{"compound": "rutile-type tantalum(IV) oxide", "method": "r2SCAN", "DOS within ~0.2 eV of EF [states/eV per atom]": 0.379}
{"compound": "Mn3Fe2Co2", "space_group": "R3m, no. 160", "system": "(0001) biaxial strain, ε = +1%", "method": "MEAM (force field)", "strain-induced change in total energy [meV atom⁻¹]": 1.969, "average of the two in-plane principal stresses (tension taken as positive) [GPa]": 2.620}
{"compound": "LaMnP2", "space_group": "R-3m, no. 166", "method": "optB88-vdW", "DOS within ~0.2 eV of EF [states/eV per atom]": 0.742, "average electron speed at the Fermi level [10⁵ m/s]": 3.293, "spin polarization around the Fermi energy [%]": -11.66, "maximum local spin moment [μB]": 2.897}
{"compound": "Fe4Co3Ni", "space_group": "I4/mmm", "system": "on the lattice of Fe4Ir3Ni", "method": "r2SCAN", "calculated Eg [eV]": 0.00}
{"compound": "SrMgAl4", "space_group": "F-43m, no. 216", "method": "PBEsol", "calculated Eg [eV]": 0.00}
{"compound": "LiNa2AgO2", "space_group": "I4/mmm, no. 139", "method": "PBEsol", "mass per unit volume [g/cm^3]": 3.634, "mean NN distance [Å]": 2.027, "lattice parameter along the a axis [Å]": 4.829, "lattice constant c [Å]": 7.555, "avg. NN distance at the Li site (14 neighbors) [Å]": 2.981}
{"compound": "WMo3S4Te4", "space_group": "P-6m2", "system": "+0.75% shear strain between [11-20] and [1-100]", "method": "r²SCAN+D3(BJ)", "strain-induced change in total energy [meV atom⁻¹]": 0.061, "τ_shear [GPa]": 0.274}
{"compound": "BaCa3S4", "space_group": "Cmmm", "system": "P-1 order", "method": "r2SCAN", "E_form [eV atom⁻¹]": -2.39}
{"compound": "Mg2Y2Rh4SnSi3", "space_group": "P-1", "system": "P-1 order with 42% unlike pairs", "method": "vdW-DF2", "DOS within ~0.4 eV of EF [states/eV per atom]": 0.463}
{"compound": "Sc3As2Te", "space_group": "P6_3/mmc, no. 194", "method": "PET-OMat-S (machine-learned potential)", "E_form [eV atom⁻¹]": -1.36}
{"compound": "Ag5Pt2", "space_group": "I4/mmm, no. 139", "method": "PBEsol", "DOS within ~0.2 eV of EF [states/eV per atom]": 0.618, "Hill shear modulus [GPa]": 47.25, "isotropic Young's modulus in the Voigt–Reuss–Hill (VRH) scheme [GPa]": 128.6, "elastic modulus C11 [GPa]": 248.6, "elastic modulus C12 [GPa]": 90.37, "elastic modulus C13 [GPa]": 131.2}
{"compound": "Pb6SSe3Te2", "space_group": "P3m1, no. 156", "method": "LDA", "remark": "doubtful", "hole conductivity effective mass (directional harmonic mean) [mₑ]": 0.121}
{"compound": "Cr2In2C", "space_group": "P6_3/mmc, no. 194", "method": "r2SCAN", "calculated Eg [eV]": 0.00}
{"compound": "InGaAlSb3", "space_group": "Cm", "system": "-3% uniaxial strain along [001]", "method": "GW (G₀W₀@r²SCAN)", "remark": "doubtful: the k-mesh, or the interpolation on it, may be too coarse", "calculated Eg [eV]": 1.08}
{"compound": "Mg2ZnHgSe4", "space_group": "Cm, no. 8", "system": "+2% uniaxial strain parallel to [100]", "method": "PBEsol", "average volume per atom [Å³ per atom]": 26.0}
{"compound": "SmMnGe", "space_group": "P4/nmm", "method": "MS-B86bl", "net magnetization [Bohr magnetons per atom]": 2.86}
{"compound": "CrMg6", "space_group": "Fm-3m, no. 225", "method": "AM05", "remark": "not the ground state; doubtful", "spin polarization around the Fermi energy [%]": -40.96}
{"compound": "MoPtSe3Te", "space_group": "Cm, no. 8", "method": "SCAN+rVV10", "average volume per atom [Å³ per atom]": 22.5}
{"compound": "Ni6Ag2SnPb11", "space_group": "Pm, no. 6", "method": "r2SCAN", "E_form [eV atom⁻¹]": 0.09}
{"compound": "HfTaSe3Te", "space_group": "P3m1, no. 156", "method": "r²SCAN+rVV10", "E_form [eV atom⁻¹]": -1.08}
{"compound": "La2BiTe", "space_group": "Cmme, no. 67", "system": "+1.5% equibiaxial strain in (001), other strain components zero", "method": "r²SCAN+SOC", "DOS within ~0.4 eV of EF [states/eV per atom]": 0.545}
{"compound": "MoFeCo4Al2", "space_group": "R-3m", "method": "AM05", "calculated Eg [eV]": 0.00}
{"compound": "C6Cl4O2", "space_group": "P21/c", "system": "at 4.5 GPa", "method": "rVV10", "calculated Eg [eV]": 0.81}
{"compound": "BaRh3Cu2", "space_group": "P6/mmm, no. 191", "method": "PBEsol", "lowest Γ-point phonon frequency excluding acoustic modes (imaginary reported as negative) [cm^-1]": 69.27}